TeMoO6 [P4/n] (on the lattice of WMoO6) was studied in r2SCAN, where its highest zone-center phonon frequency of the computed cell equals 956.7 cm-1.